Simulation summary

1. Nb₃AuGa₂ (Cmmm, No. 65): r2SCAN Im ε_inter at ħω = 3 eV 18, Im ε_inter at ħω = 5 eV 12
2. Na3Pa2TaN6 (C2/m): r2SCAN electron DOS effective mass 1.9 m_e, effective DOS Nc (T = 300 K) 6.4e+19 per cm³, energy of the next conduction band above the lowest one 0.40 eV, mh* 1.6 m_e, valence-band density-of-states effective mass 5.5 m_e, effective density of states in the valence band at 300 K 3.2e+20 per cm³
3. Rb₄NpI₇ (C2/m, No. 12): r2SCAN+U distance between the nearest neptunium and iodine atoms 3.10 Å, distance between the nearest rubidium and iodine atoms 3.58 Å
4. AgRhCl₄ (C2/m, No. 12): r2SCAN + SOC valence-band spin splitting 0.00 meV, α (VB spin splitting) 0.00 eV Å, conduction-band spin splitting Δc 0.00 meV, conduction-band spin-splitting coefficient α 0.00 eV Å
5. Rh₄Pt₂In₂B (I4/mmm, No. 139): r2SCAN n(In 5p) per atom summed over filled states 2.0, centre of gravity of the occupied In 5p states with respect to the Fermi energy -3.92 eV, n(B 2p) per atom summed over filled states 2.4, centre of gravity of the occupied B 2p states with respect to the Fermi energy -5.23 eV
6. MnMoO₄ (I4̄, No. 82): r2SCAN+U+rVV10 Vzz(Mn) 0.00 ×10²¹ V/m², Vzz(Mo) 0.049 ×10²¹ V/m², Mo-site field-gradient asymmetry parameter 0.08, abs(CQ) for Mo 0.026 MHz, highest ν_NQR(Mo) 0.008 MHz, Vzz(O) 3.66 ×10²¹ V/m²
7. LiZn3F8 (Cm): HSE06 calculated energy gap for one spin direction 7.30 eV
8. CsGdTeSe (P63mc): r2SCAN+rVV10 shifted to the HSE06 gap calculated offset of the absorption onset above the band gap 0.44 eV, energy at which direct absorption first reaches 10 per micrometre 2.82 eV, coefficient of direct absorption for 589 nm light 0.12 per μm, ideal solar cell efficiency for a 0.5 μm thick absorber with direct absorption only 12.5 %
9. C₁₆H₁₃BrO₂ (P2₁, No. 4): r2SCAN+rVV10 n(C 2p) per atom summed over filled states 2.8, DOS-weighted average of E − E_VBM over occupied C 2p states -4.88 eV, n(H 1s) per atom summed over filled states 0.7, DOS-weighted average of E − E_VBM over occupied H 1s states -5.83 eV, n(O 2p) per atom summed over filled states 4.5, DOS-weighted average of E − E_VBM over occupied O 2p states -4.65 eV
10. Ca₂Pt₃Ga₄Si (P4̄m2, No. 115): r2SCAN Im ε_inter at ħω = 0.5 eV 71, Im ε_inter at ħω = 0.75 eV 45, Im ε_inter at ħω = 1 eV 40, Im ε_inter at ħω = 1.25 eV 26, Im ε_inter at ħω = 1.5 eV 17, Im ε_inter at ħω = 2 eV 17
11. Cu₂HfTe₃ (C2/m, No. 12): r2SCAN elastic tensor component C46 1.1 GPa
12. Hf4Ni15Al (P4/mmm): r2SCAN distance between the nearest nickel and aluminum atoms 2.48 Å, dNN(Ni–Ni) 2.48 Å, distance between the nearest hafnium and nickel atoms 2.59 Å
13. HoNiSn (P-62m): r2SCAN reflectance dip wavelength 480 nm, reflectance at the dip 43 %
14. BiSnIrO₆ (P3̄1c, No. 163): r2SCAN Bi 6s projected DOS at the Fermi level (states/eV per Bi atom) 0.031, Bi 6p projected DOS at the Fermi level (states/eV per Bi atom) 0.071, Sn 5s projected DOS at the Fermi level (states/eV per Sn atom) 0.050, Sn 5p projected DOS at the Fermi level (states/eV per Sn atom) 0.026, Ir 5d projected DOS at the Fermi level (states/eV per Ir atom) 1.60, O 2p projected DOS at the Fermi level (states/eV per O atom) 0.20
15. Rh₂PtZn₈ (Immm, No. 71): r2SCAN dNN(Zn–Zn) 2.51 Å, distance between the nearest rhodium and zinc atoms 2.56 Å, distance between the nearest platinum and zinc atoms 2.59 Å
16. MnIn₂AlS₆ (C2/c, No. 15): r2SCAN total magnetic moment per atom 0.00 μB per atom
17. Mg₃ZnO₄ (Cmmm, No. 65): r2SCAN electron band mass 0.34 m_e
18. C₁₃H₉NO₆ (P1̄, No. 2): r2SCAN+rVV10 electron band mass 9.90 m_e
19. TiVSb (Pmmn, No. 59): r2SCAN avg. Bader vol. (Ti) 12.3 Å³, avg. Bader vol. (V) 13.4 Å³, avg. Bader vol. (Sb) 28.0 Å³
20. Cs₄CdZnSn₂ (C2/m, No. 12): r2SCAN hole effective mass along the b axis 0.79 m_e, hole effective mass at 4° from the c axis 1.8 m_e, hole eff. mass (4° from bc-plane normal) 2.4 m_e
21. YNi₂Zn (P6₃/mmc, No. 194): r2SCAN ħω_p 4.46 eV, rms electron group velocity at EF 4.77 ×10⁵ m/s, interconnect figure of merit ρλ 12.3 ×10⁻¹⁶ Ω m², lowest free-carrier plasma energy 3.83 eV, max. plasma freq. 4.75 eV, product of resistivity and electron mean free path along the most favourable axis 11.3 ×10⁻¹⁶ Ω m²
22. Ba6Pd2O (C2/c): r2SCAN distance between the nearest barium and oxygen atoms 2.51 Å, distance between the nearest barium and palladium atoms 3.16 Å
23. BaZnSi (P6̄m2, No. 187): r2SCAN shear modulus G 34.3 GPa, Young's modulus of elasticity 83.0 GPa, Poisson ratio 0.21, ρ_calc 4.78 g/cm^3, bulk modulus 47.6 GPa, elastic anisotropy index Aᵁ 0.15
24. C₇H₁₀FN₃O₃S (P1̄, No. 2): r2SCAN+rVV10 elastic tensor component C45 -0.7 GPa, elastic tensor component C46 1.0 GPa, elastic tensor component C56 0.4 GPa
25. CaMgPt2Ga (I-4m2): r2SCAN Im ε_inter at ħω = 3 eV 9.7, Im ε_inter at ħω = 5 eV 4.6
26. Pt₁₂CuSn₃ (P4/mmm, No. 123): r2SCAN Pt 5d projected DOS at the Fermi level (states/eV per Pt atom) 0.72, Cu 3d projected DOS at the Fermi level (states/eV per Cu atom) 0.48, Sn 5s projected DOS at the Fermi level (states/eV per Sn atom) 0.095, Sn 5p projected DOS at the Fermi level (states/eV per Sn atom) 0.11
27. Mg₂Rh₄Si₃ (Cmce, No. 64): r2SCAN ρ_calc 6.87 g/cm^3
28. ScTi2Ru (Immm): r2SCAN DOS at EF 0.67 per eV per atom
29. C₂H₆CdO₆ (P2₁/c, No. 14): HSE06 calculated direct gap Eg^dir 6.56 eV, calculated Eg (with SOC) 6.55 eV
30. MgCoBO₄ (Pnma, No. 62): r2SCAN+U electron DOS effective mass 6.0 m_e, effective DOS Nc (T = 300 K) 3.7e+20 per cm³, energy of the next conduction band above the lowest one 0.00 eV, mh* 6.3 m_e, valence-band density-of-states effective mass 12 m_e, effective density of states in the valence band at 300 K 1e+21 per cm³
31. YPd5Ga2 (Immm): r2SCAN C_abs/V of a small sphere in water (400–700 nm) 17 μm²/μm³, C_abs/V of a small sphere in water (700–1350 nm) 4.6 μm²/μm³
32. Sc₅TeSe₄ (Immm, No. 71): r2SCAN CIE L* 65, CIELAB red-green coordinate a* 19, b* 47, colour coordinate C* (CIELAB) 51